{"formula": "monoclinic FeSbSe", "sg": "P2_1/c, #14", "case": "point defect O_Se", "xc": "r²SCAN with HSE06 band edges", "transition level above valence band (+2/+1) [eV]": 0.65, "transition level below conduction band (+2/+1) [eV]": 0.52}
{"formula": "Sn0.5Ge0.5O2", "sg": "P42/mnm", "case": "random alloy", "xc": "HSE06", "computed band gap with spin-orbit coupling [eV]": 3.02, "computed gap bowing [eV]": 1.09}
{"formula": "FeAl3", "sg": "P42/mnm", "case": "(001) surface, ending in Al over FeAl, from the bulk band edges", "xc": "HSE06", "electron affinity [eV]": 3.08}
{"formula": "rock-salt CaTe", "sg": "Fm-3m, #225", "case": "(110) surface, CaTe-terminated, with CaTe beneath", "xc": "r²SCAN+rVV10", "outer atoms move out from slab middle (Ca) [Å]": -0.22, "outer atoms move out from slab middle (Te) [Å]": 0.09}